| compound | system | theory | remark | core-level Zn 2p binding-energy shift (relative to its element's mean in the defect-free film) [eV] |
|---|---|---|---|---|
| amorphous InGaZnO4 (a-InGaZnO4) | Zn atom (with a share of the trapped electrons; neighbours O at 1.99, 2.02 and 2.03 Å; nearest metal In at 2.55 Å; 5.51 Å from the defect) at interstitial H (charge -1; as a hydroxyl; nearest metals Zn at 2.5 Å, Ga at 2.6 Å, Ga at 2.6 Å, Zn at 2.7 Å and In at 3.0 Å) | r²SCAN ΔSCF | not checked against measurements; a learned potential made the glass; it may ionize in a larger cell; metals trap two of the electrons, and in HSE06 such forms are almost never as stable as charge +1; includes a lasting rearrangement of the glass; without the cell's charged background, about 0.2 eV higher per unit of positive charge | -0.05 |